r²SCAN gives CrZrB (P4/nmm) an unscreened Drude plasma energy of 4.19 eV, a minimum unscreened plasma energy over polarizations of 2.82 eV, a lowest bulk plasmon energy of 8.76 eV, a localized surface plasmon resonance quality factor −ε1/ε2 at 633 nm of 0.10, a fraction of incident sunlight absorbed by an opaque specimen of 40 % and a visible transmittance T_vis at a film thickness of 10 nm of 19 %.
r²SCAN gives Rh3PdSb2 (Pmc21) a 400–700 nm absorption cross section per volume of a sphere in water in the small-particle limit of 15 μm²/μm³ and a 700–1350 nm absorption cross section per volume of a sphere in water in the small-particle limit of 4.6 μm²/μm³.
r²SCAN gives Al4PdRuY2 (Amm2) a 44 component of the elastic stiffness tensor in Voigt notation of 23.1 GPa, a 55 component of the elastic stiffness tensor in Voigt notation of 48.8 GPa and a 66 component of the elastic stiffness tensor in Voigt notation of 84.3 GPa.
r²SCAN+rVV10 gives LaSrO2I (Cmcm) a 44 component of the elastic stiffness tensor in Voigt notation of 10.7 GPa, a 55 component of the elastic stiffness tensor in Voigt notation of 34.9 GPa and a 66 component of the elastic stiffness tensor in Voigt notation of 10.2 GPa.